First-principles data

Formula; Symmetry; System; Theory; Remark; Result
4H-SiC; -; O-for-C substitution complexed with a vacant Si site, hk configuration, C(h) and Si(k) sites, total magnetic moment 2 μ_B for q = 0 and 1 μ_B for q = -1; HISS; such values missed their lab check; "Franck–Condon relaxation energy in charge state 0 after a vertical transition from charge state -1 0.40 eV; Huang–Rhys factor S for relaxation in charge state 0 from the geometry of charge state -1 5.4; effective vibrational energy ħΩ of the charge 0 state along the 0/-1 configuration coordinate 67 meV; Franck–Condon relaxation energy in charge state -1 after a vertical transition from charge state 0 0.42 eV; Huang–Rhys factor S for relaxation in charge state -1 from the geometry of charge state 0 5.5; effective vibrational energy ħΩ of the charge -1 state along the 0/-1 configuration coordinate 70 meV"
monoclinic HfO2; P21/c; Se on O's site, on the O site with 3 Hf neighbours at a mean 2.08 Å, net spin 1 μB at charge +3 and 0 μB at charge +2; DD-r2SCAN; "it has rearranged away from the named sites; one charge is never the lowest (negative U); such values missed their lab check"; "Franck–Condon relaxation energy in charge state +3 after a vertical transition from charge state +2 1.15 eV; Huang–Rhys factor S for relaxation in charge state +3 from the geometry of charge state +2 35; effective vibrational energy ħΩ of the charge +3 state along the +3/+2 configuration coordinate 27 meV; Franck–Condon relaxation energy in charge state +2 after a vertical transition from charge state +3 1.16 eV; Huang–Rhys factor S for relaxation in charge state +2 from the geometry of charge state +3 41; effective vibrational energy ħΩ of the charge +2 state along the +3/+2 configuration coordinate 23 meV"
β-Si3N4; -; Re-for-Si substitution, overall spin moment 1 μB when the defect charge is -2, 0 μB when it is -3; r²SCAN; "one charge is never the lowest (negative U); such values missed their lab check"; "Franck–Condon relaxation energy in charge state -2 after a vertical transition from charge state -3 0.82 eV; Huang–Rhys factor S for relaxation in charge state -2 from the geometry of charge state -3 20; effective vibrational energy ħΩ of the charge -2 state along the -2/-3 configuration coordinate 33 meV; Franck–Condon relaxation energy in charge state -3 after a vertical transition from charge state -2 0.82 eV; Huang–Rhys factor S for relaxation in charge state -3 from the geometry of charge state -2 20; effective vibrational energy ħΩ of the charge -3 state along the -2/-3 configuration coordinate 33 meV"
α-quartz SiO2; -; K interstitial defect, overall spin moment 0 μB when the defect charge is +1, 1 μB when it is 0; DD-r2SCAN; "one charge is never the lowest (negative U); from an extrapolated curve; such values missed their lab check"; Franck–Condon relaxation energy in charge state 0 after a vertical transition from charge state +1 3.98 eV
diamond cubic Si; -; C–vacancy pair, overall spin moment 1 μB when the defect charge is -1, 0 μB when it is -2; r²SCAN; "the spin is unsure; one charge would lose its carrier to a band; such values missed their lab check"; "Franck–Condon relaxation energy in charge state -1 after a vertical transition from charge state -2 0.19 eV; Huang–Rhys factor S for relaxation in charge state -1 from the geometry of charge state -2 12; effective vibrational energy ħΩ of the charge -1 state along the -1/-2 configuration coordinate 15 meV; Franck–Condon relaxation energy in charge state -2 after a vertical transition from charge state -1 0.25 eV; Huang–Rhys factor S for relaxation in charge state -2 from the geometry of charge state -1 16; effective vibrational energy ħΩ of the charge -2 state along the -1/-2 configuration coordinate 16 meV"
InGaZnO4; P2/m, No. 10; Mn-for-Ga substitution, cation-ordered cell, M = 4 μB at charge 0, M = 5 μB at charge -1; HISS; such values missed their lab check; "Franck–Condon relaxation energy in charge state 0 after a vertical transition from charge state -1 1.61 eV; Huang–Rhys factor S for relaxation in charge state 0 from the geometry of charge state -1 34; effective vibrational energy ħΩ of the charge 0 state along the 0/-1 configuration coordinate 44 meV; Franck–Condon relaxation energy in charge state -1 after a vertical transition from charge state 0 1.61 eV; Huang–Rhys factor S for relaxation in charge state -1 from the geometry of charge state 0 41; effective vibrational energy ħΩ of the charge -1 state along the 0/-1 configuration coordinate 36 meV"
β-Ga2O3; C2/m; Ni on Ga's site, on the Ga site with 6 O neighbours at a mean 2.00 Å, net spin 1 μB at charge 0 and 2 μB at charge -1; r²SCAN; such values missed their lab check; "Franck–Condon relaxation energy in charge state 0 after a vertical transition from charge state -1 0.92 eV; Huang–Rhys factor S for relaxation in charge state 0 from the geometry of charge state -1 17; effective vibrational energy ħΩ of the charge 0 state along the 0/-1 configuration coordinate 45 meV; Franck–Condon relaxation energy in charge state -1 after a vertical transition from charge state 0 0.99 eV; Huang–Rhys factor S for relaxation in charge state -1 from the geometry of charge state 0 20; effective vibrational energy ħΩ of the charge -1 state along the 0/-1 configuration coordinate 43 meV"
wurtzite GaN; P63mc; Os on Ga's site, net spin 2 μB at charge +3 and 1 μB at charge +2; HISS; such values missed their lab check; "Franck–Condon relaxation energy in charge state +3 after a vertical transition from charge state +2 0.63 eV; Huang–Rhys factor S for relaxation in charge state +3 from the geometry of charge state +2 15; effective vibrational energy ħΩ of the charge +3 state along the +3/+2 configuration coordinate 36 meV; Franck–Condon relaxation energy in charge state +2 after a vertical transition from charge state +3 0.62 eV; Huang–Rhys factor S for relaxation in charge state +2 from the geometry of charge state +3 15; effective vibrational energy ħΩ of the charge +2 state along the +3/+2 configuration coordinate 36 meV"
monoclinic ZrO2; P21/c, No. 14; Ge-for-Zr substitution, overall spin moment 1 μB when the defect charge is -1, 0 μB when it is -2; HISS; "one charge is never the lowest (negative U); such values missed their lab check"; "Franck–Condon relaxation energy in charge state -1 after a vertical transition from charge state -2 1.29 eV; Huang–Rhys factor S for relaxation in charge state -1 from the geometry of charge state -2 23; effective vibrational energy ħΩ of the charge -1 state along the -1/-2 configuration coordinate 52 meV; Franck–Condon relaxation energy in charge state -2 after a vertical transition from charge state -1 1.24 eV; Huang–Rhys factor S for relaxation in charge state -2 from the geometry of charge state -1 24; effective vibrational energy ħΩ of the charge -2 state along the -1/-2 configuration coordinate 47 meV"
alpha-Al2O3; R-3c, No. 167; Rh interstitial defect, overall spin moment 2 μB when the defect charge is +1, 1 μB when it is 0; HISS; such values missed their lab check; "Franck–Condon relaxation energy in charge state +1 after a vertical transition from charge state 0 2.40 eV; Huang–Rhys factor S for relaxation in charge state +1 from the geometry of charge state 0 84; effective vibrational energy ħΩ of the charge +1 state along the +1/0 configuration coordinate 25 meV; Franck–Condon relaxation energy in charge state 0 after a vertical transition from charge state +1 2.02 eV; Huang–Rhys factor S for relaxation in charge state 0 from the geometry of charge state +1 63; effective vibrational energy ħΩ of the charge 0 state along the +1/0 configuration coordinate 27 meV"